Calculations on P-site-doped GaP (F-43m) with 7.7×10²⁰ Se atoms per cm³ (3.12% of that sublattice) (periodic array of neutral dopants, at the undoped r2SCAN lattice, site symmetry -43m) with r²SCAN (remark: not checked against measurements) yield a mean nearest-neighbor distance of Se of 2.525 Å, a displacement of Se from the lattice site of 0.00 Å and a mean nearest-neighbor distance of the replaced atom in the undoped host of 2.361 Å.